First-principles data

otherwise clean Si(001)-2×1 with one Ga atom replacing the atom at the nearest equivalent top site not bonded to the site, reaction Cl* + H* → HCl(g) (recombinative desorption) at the two atoms of one dimer (Si-Cl and Si-H), surface cell area 2.36 nm² by HSE06-D3(BJ)//r2SCAN+rVV10 (remark: r2SCAN+rVV10 missed its lab check on barriers; a lower path may exist; no saddle was found) → activation energy Ea 2.88 eV
amorphous SiO2 with 4.1 OH/nm², tricarbonyl(2,3-dimethylbutadiene)ruthenium adsorbed on a full inhibitor layer of trimethoxy(propyl)silane (bound by Si(nPr)(OMe)3 + H* → SiC5H13O2* + CH4O; 2.8 per nm²), less one molecule per cell,, 1.45 nm² surface unit cell by r2SCAN+rVV10 (remark: not checked against measurements; one patch of a glass that a learned potential made; the slab has a lower form) → molecular E_ads, negative for exothermic adsorption -0.90 eV
gaseous GeH2(NH3), name: amminedihydridogermanium by ωB97X-D3(BJ) → r(Ge-H) (center to ligand) 1.593 angstrom, d(Ge–N) 2.178 angstrom, angle H-Ge-H 92 °, H-Ge-N bond angle 87 °
the gas-phase reaction Rh(hfac)(CO)2 → Rh(CO)2 + hfac, hfac: hexafluoroacetylacetonato by a collision-limit estimate on ωB97M-V//PBE0-D3(BJ) (remark: not checked against measurements) → log10(k∞,max/s⁻¹) at 200 °C -25.3, log10(k∞,max/s⁻¹) at 300 °C -17.0, log10(k∞,max/s⁻¹) at 400 °C -11.2
the gas-phase ion-pair formation e⁻ + GaH3(SMe2) → GaH3⁻ + Me2S⁺ + e⁻ by CCSD(T)//ωB97X-D3(BJ) (remark: not checked against measurements) → 0 K thermochemical limit for the reaction 9.09 eV
rutile TiO2–SnO2 with (100) superlattice ordering, 2 and 1 cation planes in turn, stress-free, space group Pnn2, the ideal rutile cell's axes by DFT (PBEsol) (remark: the same calculation in PBEsol on the r2SCAN+rVV10 structure missed its lab check; the rutile cell can't hold a distortion that may lower it) → optical dielectric constant along the a axis 5.80, ε^∞_bb 5.95, cc component of the high-frequency dielectric tensor ε∞ 6.81
elementary step CH3NC(CH2)NCH2* + * → CH3NCCH2* + CH2N* on Si-terminated NiSi2(111) by harmonic transition-state theory on rev-vdW-DF2 (remark: this method missed its lab check on barriers) → log10 of the forward rate coefficient in s⁻¹ at 200 °C 4.5, log10 of the forward rate coefficient in s⁻¹ at 300 °C 6.3, log10 of the forward rate coefficient in s⁻¹ at 400 °C 7.5, log10 kb (s⁻¹ per site, unit coverages) at 300 °C 7.4
amorphous Ni2Si (a-Ni2Si), liquid-quenched by DFT (PBEsol) (remark: a learned potential made the glass) → mass-to-volume ratio m/V 7.35 g/cm^3, volume change from the Pnma crystal with as many atoms (uncertain by 0.5 points or more) 3.5 %
Si at the coincidence interface of Ru(0001) with Si-terminated 3C-SiC(111), substituting on the most compressed Ru site, one solute atom per 0.76 nm², matched at 4:3 surface cells, rotated by 30°, SiC strained by 1.4% and 1.4% by r2SCAN meta-GGA (remark: not checked against measurements; an idealized interface, with no sites tried inside the SiC) → energy change on moving the solute from a substitutional site in bulk Ru to the segregation site 0.00 eV
gas-phase dissociative ionization e⁻ + GaMe2(OiPr) → GaMe2⁺ + OiPr + 2 e⁻ by r2SCAN-D4//ωB97X-D3(BJ) (remark: not checked against measurements) → 0 K thermochemical limit for the reaction 9.94 eV
amorphous In-Ga-Zn oxide (In:Ga:Zn = 5:1:3), O atom (bonded to 3 In and 1 Ga; to 2 In and 1 Ga without the defect; 1.91 Å from the defect) at interstitial H (charge -1; as a hydroxyl; nearest metals In at 2.4 Å, In at 2.6 Å, In at 2.6 Å, Ga at 2.7 Å and In at 3.0 Å) by r2SCAN meta-GGA (remark: not checked against measurements; a learned potential made the glass; the structure isn't a minimum in HSE06; it may ionize in a larger cell; metals trap two of the electrons, and in HSE06 such forms are almost never as stable as charge +1; without the cell's charged background, about 0.2 eV higher per unit of positive charge; with the core hole its sign may differ) → O 1s BE shift (initial state only) vs. mean O BE of the defect-free film -0.20 eV, O 1s binding energy shift without final-state effects, relative to the same atom in the absence of the defect -0.04 eV
clean Ru(0001), N atom (in C8H24N4Ta; bonded to 2 C and Ta; N-C 1.44 Å, N-Ta 2.07 Å) of reacted Ta(NMe2)5 (split into C8H24N4Ta (on Ru) and C2H6N (on Ru)), 0.99 nm⁻² coverage by PBEsol ΔSCF on r2SCAN+rVV10 geometries (remark: not checked against measurements; other products may be lower; the hole is probably overscreened in this small cell; a charge-transfer final state, so the main line may lie higher) → N 1s binding energy shift relative to the average over inequivalent N atoms bonded to 2 C and Ta in gas-phase Ta(NMe2)5, with the work function of the adsorbate-free surface added 0.28 eV
clean Co(0001), Cl atom (bonded to 3 Co of the surface) of the adsorbed product of the step MoOCl4 → MoOCl3* + Cl*, 1.19 nm⁻² coverage by RPBE ΔSCF on r2SCAN+rVV10 geometries (remark: not checked against measurements; the product may have lower forms) → Cl 2p3/2 XPS chemical shift referenced to Cl bonded to Mo in the free MoOCl4 molecule after addition of the adsorbate-free surface's work function -2.27 eV
zinc telluride (ZnTe) by r2SCAN meta-GGA → unit-cell parameter a 6.114 angstrom [expt.: a = 6.1 Å (bulk)]
amorphous In-Ga oxide (In:Ga = 1:1), O atom (bonded to 2 In and 1 Ga; 3.73 Å from the defect) at interstitial H (charge -1; as a hydroxyl; nearest metals Ga at 2.5 Å, In at 2.6 Å, In at 2.8 Å, In at 2.9 Å and In at 3.0 Å) by LAK on r2SCAN geometries (remark: such values missed their lab check; a learned potential made the glass; metals trap two of the electrons, and in HSE06 such forms are almost never as stable as charge +1; includes a lasting rearrangement of the glass) → C_Q(¹⁷O) 4.75 MHz
cubic cadmium telluride (CdTe) [No. 216], (111) CTB, rotation-type twin, equibiaxial in-plane tensile strain of 2%, twin-to-twin separation 34 Å by r2SCAN meta-GGA (remark: not checked against measurements) → calculated band gap of the perfect crystal 0.990 eV
tetragonal copper dialuminide (CuAl2) [No. 140], bound P–vacancy pair, with the vacancy on the Cu site,, P coordinated by 2 Cu and 8 Al by r2SCAN meta-GGA → closest P-Cu contact 2.36 angstrom, closest P-Al contact 2.65 angstrom, distance from P to the nearest ideal Cu lattice site (vacant) 0.00 angstrom
clean W(110), ordered monolayer of the alkyne C20H38 (R-C≡CH → RCC* + ½ H2, R = octadecyl), surface density 4.04 molecules per nm², 2 in each cell by rev-vdW-DF2 (remark: this kind of calculation missed its lab check; such tilts were far too large) → average cant angle of the tails, measured from the surface normal 44.5 °
short-circuited ZrN(111)/Al0.67Sc0.33N(0001)/ZrN(111) capacitor with a wurtzite film and Zr-terminated electrodes, 8-cation-layer film, minority cations ordered in zigzag chains, NaCl-type ZrN electrodes strained to the film's lattice, monodomain, sharp interfaces by r2SCAN+rVV10 (remark: not checked against measurements) → P⊥(mid-film)/P⊥(bulk) 98 %
polar o-HfO2 with 18.8% of the cations replaced by Ti, no applied stress, one SQS realization with cell contents Hf26Ti6O64 by r2SCAN+rVV10 → average QTAIM atomic charge of Ti 2.35 e, average QTAIM atomic charge of Hf 2.73 e, average QTAIM atomic charge of O -1.33 e
reaction Ir(EtCp)(cod)* → Ir(cyclo[C(CHCH3)CHCHCHCH])(cod)* + H* on Al/Ir-terminated IrAl(110), cod: 1,5-cyclooctadiene by harmonic transition-state theory on RPBE//rev-vdW-DF2 (remark: the reactant is unbound in this method, so this means little) → log10 of the forward rate coefficient in s⁻¹ at 200 °C 3.6, log10 of the forward rate coefficient in s⁻¹ at 300 °C 5.2, log10 of the forward rate coefficient in s⁻¹ at 400 °C 6.3
amorphous phase of In-Ga-Zn-O with 3:1:1 cation stoichiometry, Ga atom (bonded to 5 O; 3.70 Å from the defect) at an O vacancy holding one H (charge +1; as H on metal; the missing O was bonded to 1 In and 3 Zn; nearest metals Zn at 2.0 Å, Zn at 2.1 Å, Zn at 2.4 Å, In at 2.5 Å and In at 3.0 Å) by LAK on r2SCAN geometries (remark: such values missed their lab check; a learned potential made the glass) → ⁷¹Ga NMR quadrupolar coupling parameter C_Q 15.0 MHz
4H-silicon carbide [No. 186], P atom occupying a Si lattice site adjacent to a C vacancy, 4H polytype, charge 0, spin 1/2, on the quasi-cubic site of C and the quasi-cubic site of Si, about Cs symmetry, nucleus: P with 3 C at 1.85 to 1.86 Å, part of the defect, 3.13 Å from the atom with the most spin by HSE06 hybrid DFT → Voronoi spin population of the atom 0.029 electrons, integrated s spin density inside the atomic PAW sphere -0.001 electrons, p-orbital spin population in the atom's PAW sphere -0.002 electrons, atomic d spin population ρd (PAW sphere) 0.006 electrons
clean RuAl(110) surface, Si atom (in SiH; bonded to H, and to 2 Ru of the surface) of reacted SiH2I2 (split into SiH (on Ru), H (on Ru), I (on Ru) and I (on Al and Ru)), 1.00 nm⁻² coverage by PBEsol ΔSCF on r2SCAN+rVV10 geometries (remark: its lab check passed, but had no case like this; other products may be lower) → Si 2p3/2 XPS peak position on a Fermi-referenced binding-energy scale calibrated with one measured line 99.45 eV